Computed values

isotropic Eliashberg theory in PBEsol predicts that TaGe2 (space group P6222) has a superconducting Tc within the isotropic approximation to Eliashberg theory of 1.8 K. Experiment gives it a superconducting temperature of 1.93 K (C40, bulk specimen).